Calculations on TaNbV2Al2 (Imm2) with DFT (LDA) (remark: doubtful: it includes the strain energy of another functional's geometry) yield an energy of mixing from TaVAl and NbVAl in the Imma structure of 2.613 meV/atom.

With r2SCANh, we obtain for monoclinic BiRhI₆ (C2, monoclinic) (-2.25% [100] uniaxial strain) a computed smallest direct gap of 2.030 eV.